Calculated properties

According to r2SCAN meta-GGA, hexagonal Hf1 Sn6 Ta6 [P6/mmm] has a real permittivity ε′ at 633 nm of 2.1 and an imaginary relative permittivity (2nk) at 633 nm of 21.
At the r2SCAN meta-GGA level, SrAg2As2 [P4/nmm] shows a bare Drude plasma energy of 4.00 eV, an unscreened plasma energy (minimum over polarisation directions) of 1.86 eV, a ħω of the lowest plasmon of 12.93 eV, an opaque-surface solar absorptance α_sol of 51 %, a daylight transmission at 10 nm thickness of 43 % and an energy width ΔE of the hyperbolic window of 0.89 eV.